Simulation summary

GW (G₀W₀@PBE) gives HgBaF4 (space group R-3m, #166) (pressure: 8 GPa) a theoretical minimum direct band gap of 4.948 eV.